First-principles data

According to PBEsol, InTi3 (space group #123) has an E_form of -0.1 eV atom⁻¹.